Computed values

Formula, Space group, Theory, Result, measured
Sr7Tl6Br2, Cmmm, "r2SCAN+rVV10, from the Fermi surface", mean plasma frequency 4.08 eV, -
FeTeS, P2_13, r2SCAN, heat of formation -0.19 eV/atom, -
MgZr3N4, Pm-3m, r2SCAN, net magnetization 0.00 Bohr magnetons per atom, -
Cs2TlSbI6, Fm-3m, r2SCAN, me* 0.24 m₀, -
Li3Zn, Fm-3m, r2SCAN, net magnetization 0.00 Bohr magnetons per atom, -
Y3Al4C5, P63/mmc, r2SCAN, average volume per atom 13.5 Å3/atom, -
TiNb2B2, P4/mbm, PBEsol with the coupling to phonons, Sommerfeld coefficient 10.21 mJ/(mol K²), -
LaNi2Si2, I4/mmm, r2SCAN, electron-phonon resistivity at 300 K 26.5 μΩ·cm, -
SrMgCdP2, P3m1, "a calculation of masses (PBEsol's bands fitted to HSE06's, without spin-orbit coupling)", "HSE06 conduction-band complexity factor 7.6; m*_DOS,e (HSE06) 1.47 m₀; me* (HSE06, lightest direction) 0.28 m₀; HSE06 electron effective mass along the heaviest direction 1.63 m₀; HSE06 minimum direct CB1–CB2 splitting near the CBM 0.80 eV; assured HSE06 conduction-band complexity factor 1.1", -
Rb2NbSbO6, P2_1/m, r2SCAN, net magnetization 0.00 Bohr magnetons per atom, -
InCrF4, P4/mmm, r2SCAN, maximum local magnetic moment 2.36 μ_B; magnetic polarization J 0.00 T; FM stabilisation energy against the most favourable competing order -45 meV per magnetic atom, -
rock-salt lanthanum monotelluride, Fm-3m, "PBEsol, Reuss's bound at 300 K", "BR (300 K, PBEsol) 59 GPa", bulk modulus 60.6 GPa
KCuP2Se5, P2_1/c, HSE06, calculated minimum direct band gap 2.33 eV, -
ZrTiTe4, P2/m, r2SCAN+rVV10, average volume per atom 29.1 Å3/atom, -
SrCaZr2O6, Pmn2_1, r2SCAN, high-frequency dielectric constant ε∞ 4.26; min ω_opt(Γ) 100 cm^-1; top of the phonon spectrum at Γ with the LO–TO correction applied 779 cm^-1; average frequency of the IR-active modes 164 cm^-1, -
BiThN, P4/nmm, r2SCAN+rVV10, net magnetization 0.00 Bohr magnetons per atom, -